Simulation summary

* Sc$_{5}$Co$_{5}$Ga in Cmcm: r2SCAN meta-GGA Sc 3d projected DOS at the Fermi level (states/eV per Sc atom) 0.54, Co 3d projected DOS at the Fermi level (states/eV per Co atom) 0.50, Ga 4s projected DOS at the Fermi level (states/eV per Ga atom) 0.024, Ga 4p projected DOS at the Fermi level (states/eV per Ga atom) 0.50